First-principles data

HSE06 predicts that CdHgZnSe3 in Cm has a computed bandgap energy of 1.08 eV.
PBEsol+DMFT predicts that N2TiV in C2/m, monoclinic has a computed bandgap energy of 0.00 eV.